compound & system & method & remark & result \\
\hline
MoBr4 adsorbed on Si-terminated tetragonal MoSi2(112) precovered with 6.5 Br per nm² & 1.24 nm² cell & RPBE//rev-vdW-DF2 & the same calculation in rev-vdW-DF2 missed its lab check on clean surfaces; the surface itself rearranges; the layer has a lower arrangement that the search missed & binding energy to the surface (negative if bound) 0.26 eV \\
shorted MIM capacitor with a wurtzite Al$_{0.67}$Sc$_{0.33}$N(0001) dielectric and W(110) electrodes & 10 cation layers, cation-ordered alloy with the minority species in zigzag chains, body-centered cubic W strained into lattice match with the film, sharp-interface monodomain model & TASK on r2SCAN+rVV10 geometries & not checked against measurements & E$_z$ in the film (+z along the out-of-plane polarization) 2.5 MV/cm \\